Y adatom on Rh(110) | PBEsol | shortest interatomic distance to Rh at the equilibrium adsorption site (lowest in energy) 2.72 Å | height above the topmost atom of the clean surface at the most stable adsorption site 1.51 Å | atoms-in-molecules (AIM) charge at the lowest-energy site 1.43 e | absolute value of the Hirshfeld-projected spin moment on the adatom, most stable site 0.00 Bohr magnetons